Simulation summary

formula; case; theory; remark; electric quadrupole coupling constant C_Q of the O-17 nucleus [MHz]
amorphous InGaZnO4 (cooled at 270 K/ps); O atom (bonded to 1 In and 2 Ga at 1.81 to 2.27 Å), defect-free, quenched sample 3; LAK on r2SCAN geometries; "such values missed their lab check; a learned potential made the glass"; 4.27